Crystal & Symmetry & Method & Result \\
\hline
molybdenum phosphide (Mo$_{2}$P) & P2$_{1}$/m, No. 11 & r2SCAN, from the Fermi surface & average unscreened plasma frequency 3.79 eV \\
RbTl3Cu4O4 & Cm & r2SCAN+U & bulk modulus 27 GPa \\
BrGa$_{3}$Na$_{4}$O$_{12}$Si$_{3}$ sodalite & - & DFT-r2SCAN & bulk modulus 61 GPa \\
Al$_{2}$Fe$_{2}$SiTe$_{2}$ & P$\bar{3}$m1, No. 164 & DFT-r2SCAN & mass per unit volume 5.17 g/cm^3; decomposition energy (negative if stable) 123 meV atom⁻¹; E$_{coh}$ 3.96 eV/atom; DOS(E$_{F}$) 0.22 per eV per atom \\